Crystal & Space group & Theory & Result \\
\hline
cubic CuGeBi & F-43m, no. 216 & PET-OMat-S (machine-learned potential) & formation energy per atom 0.18 eV/atom \\
triclinic InAu$_{4}$Pd & P-1, no. 2 & optB88-vdW & DOS near E$_{F}$ (about ±0.4 eV) 0.331 states/eV per atom \\